| Compound | Space group | System | Theory | E_vac − EF [eV] |
|---|---|---|---|---|
| (110)-oriented tetragonal Cr5V3 surface | P4/mmm | 6.1 Å thick layer | DFT (LDA) | 4.77 |